Simulation summary

Neutral V_Ir in Ru6IrAg [P4/mmm, no. 123] (32 atoms per supercell, pure elements as reference) was studied in PBEsol, where its defect formation energy equals 3.91 eV.
The (100) facet of Si4CGe3 [I-42m, no. 121] (film thickness 5.2 Å) was studied in HSE12s+SOC, where its calculated band gap equals 0.00 eV.